DFT results

When cubic CaY7 [Fm-3m] is calculated with r2SCAN meta-GGA, the average volume per atom is 34.7 Å^3/atom.
We ran r2SCAN meta-GGA on monoclinic CuZnGa3 [C2/m] and found that its mean atoms-in-molecules (AIM) charge on Cu is -0.38 e, its mean atoms-in-molecules (AIM) charge on Zn is 0.17 e and its mean atoms-in-molecules (AIM) charge on Ga is 0.07 e.
When monoclinic Y6GeC2Se3 [C2/m] is calculated with r2SCAN meta-GGA, the bulk modulus B is 88 GPa.
We ran r2SCAN meta-GGA on NiAgIn [Cmcm] and found that its unscreened plasma energy of the conduction electrons is 6.31 eV, its lowest principal unscreened plasma frequency is 5.62 eV, its lowest volume plasmon energy E_p is 11.43 eV, its quasi-static Q_LSPR (−ε_1/ε_2) at 633 nm is 0.13, its solar absorptance of an opaque sample is 37 % and its fraction of daylight transmitted by a 10-nm-thick film is 31 %.
When monoclinic Rb2Ca2US6 [C2/m] is calculated with r2SCAN + spin-orbit coupling, the energy separation of the spin-split valence bands is 0.00 meV, the valence-band spin-splitting coefficient α is 0.00 eV Å, the spin splitting of the conduction band is 0.00 meV and the SOC-induced spin-splitting parameter α (conduction band) is 0.00 eV Å.
When monoclinic Y3Pt4Ga2 [C2/m] is calculated with r2SCAN meta-GGA, the ε_2 at 0.5 eV excluding the intraband (Drude) term is 75, the ε_2 at 0.75 eV excluding the intraband (Drude) term is 56, the ε_2 at 1 eV excluding the intraband (Drude) term is 40, the ε_2 at 1.25 eV excluding the intraband (Drude) term is 25, the ε_2 at 1.5 eV excluding the intraband (Drude) term is 16 and the ε_2 at 2 eV excluding the intraband (Drude) term is 11.
When monoclinic Zr2Ti3Nb2 [C2/m] is calculated with r2SCAN meta-GGA, the average volume per atom is 19.2 Å^3/atom.
We ran r2SCAN+U on MgMnF4 [C2/c] and found that its magnetic moment per atom is 0.00 μ_B/atom.
We ran r2SCAN+rVV10 on triclinic C8H16CuN8Ni [P-1] and found that its magnetic moment at the Cu site is 0.64 Bohr magnetons.
We ran r2SCAN+rVV10 on C11H14BrKN4O2Pt [C2/m] (remark: elastically unstable) and found that its stiffness coefficient c44 is 1.1 GPa, its stiffness coefficient c55 is 6.5 GPa, its stiffness coefficient c66 is -0.2 GPa, its stiffness coefficient c15 is 11.0 GPa, its stiffness coefficient c25 is -0.8 GPa and its stiffness coefficient c35 is 0.8 GPa.
We ran r2SCAN meta-GGA on tetragonal TaNb2Zn [P4mm] and found that its V_zz(Ta) is 8.30 ×10²¹ V/m², its quadrupole asymmetry parameter for tantalum is 0.00, its Ta NQCC (absolute value) is 636 MHz, its highest Ta NQR frequency is 136 MHz, its V_zz(Zn) is -2.50 ×10²¹ V/m² and its quadrupole asymmetry parameter for zinc is 0.00.
When orthorhombic TaAlGe [Fdd2] is calculated with r2SCAN meta-GGA, the ε_2 at 3 eV excluding the intraband (Drude) term is 14 and the ε_2 at 5 eV excluding the intraband (Drude) term is 19.
We ran r2SCAN meta-GGA on cubic Ti6PtZn [Pm-3] (remark: metallic, and in good metals electrons carry most of the heat) and found that its B/G is 2.36, its compressional wave velocity is 5.51 km s⁻¹, its transverse acoustic velocity is 2.87 km s⁻¹, its mean sound speed is 3.21 km s⁻¹, its Θ_D is 379 K and its κ_ph,min is 0.99 W/m·K.
We ran r2SCAN+rVV10 on CsRbSnTe3 [P-1] and found that its 5p orbital population per Cs atom (occupied states) is 6.0, its centroid of the occupied Cs 5p PDOS (E_VBM = 0) is -8.04 eV, its 4p orbital population per Rb atom (occupied states) is 6.0, its centroid of the occupied Rb 4p PDOS (E_VBM = 0) is -10.74 eV, its 5s orbital population per Sn atom (occupied states) is 1.3 and its centroid of the occupied Sn 5s PDOS (E_VBM = 0) is -7.55 eV.
We ran r2SCAN meta-GGA on rhombohedral SrLa2Pd9 [R-3m] and found that its stiffness coefficient c11 is 174 GPa, its stiffness coefficient c12 is 100 GPa, its stiffness coefficient c13 is 80.0 GPa, its stiffness coefficient c33 is 182 GPa, its stiffness coefficient c44 is 27.0 GPa and its stiffness coefficient c14 is 13.4 GPa.
When hexagonal Mg4RhPdSi2 [P-6m2] is calculated with r2SCAN meta-GGA, the maximum ρλ over the transport axes is 494 ×10⁻¹⁶ Ω m².
We ran r2SCAN meta-GGA on orthorhombic EuPtCd [Pnma] and found that its absolute value of the spin moment μ_S at the Eu site (SOC included) is 6.71 Bohr magnetons and its total spin moment (SOC included) is 6.94 μB per formula unit.
When triclinic C30H34Co2N4O8 [P-1] is calculated with r2SCAN+rVV10, the stiffness coefficient c44 is 7.6 GPa, the stiffness coefficient c55 is 8.0 GPa, the stiffness coefficient c66 is 11.5 GPa, the stiffness coefficient c14 is 3.3 GPa, the stiffness coefficient c15 is -9.1 GPa and the stiffness coefficient c16 is -7.7 GPa.
When Ca2PaPuO8 [Cmmm] is calculated with r2SCAN meta-GGA, the m*_DOS (electrons) is 4.9 m₀, the effective conduction band density of states (300 K) is 2.7e+20 cm^-3, the energy distance to the next-lowest conduction band with the same spin orientation is 0.05 eV, the absolute energy difference between the majority- and minority-spin conduction band edges is 0.10 eV, the hole effective mass is 1.8 m₀ and the m_dh* is 3.6 m₀.
We ran r2SCAN+U on orthorhombic Ba3La2Cr2Ti3O15 [Cmmm] and found that its stiffness coefficient c44 is 115 GPa, its stiffness coefficient c55 is 121 GPa and its stiffness coefficient c66 is 110 GPa.
When orthorhombic SrPdSi2 [Cmcm] is calculated with r2SCAN meta-GGA, the Sr 4d partial density of states at the Fermi level per eV per Sr atom is 0.36, the Pd 4d partial density of states at the Fermi level per eV per Pd atom is 0.26 and the Si 3p partial density of states at the Fermi level per eV per Si atom is 0.40.
We ran r2SCAN meta-GGA on V3Cr3B4 [Amm2] and found that its L* (CIELAB colour) is 79, its CIELAB red-green coordinate a* is 2, its colour coordinate b* is 1 and its C* value in CIELAB color space is 2.
When monoclinic PdAu6Al2 [C2/m] is calculated with r2SCAN meta-GGA, the ε_2 at 0.5 eV excluding the intraband (Drude) term is 125, the ε_2 at 0.75 eV excluding the intraband (Drude) term is 52, the ε_2 at 1 eV excluding the intraband (Drude) term is 28, the ε_2 at 1.25 eV excluding the intraband (Drude) term is 20, the ε_2 at 1.5 eV excluding the intraband (Drude) term is 16 and the ε_2 at 2 eV excluding the intraband (Drude) term is 9.8.
When tetragonal Ba2Ag3In4Ge [P-4m2] is calculated with r2SCAN meta-GGA, the mean atoms-in-molecules (AIM) charge on Ba is 1.28 e, the mean atoms-in-molecules (AIM) charge on Ag is -0.64 e, the mean atoms-in-molecules (AIM) charge on In is 0.00 e and the mean atoms-in-molecules (AIM) charge on Ge is -0.64 e.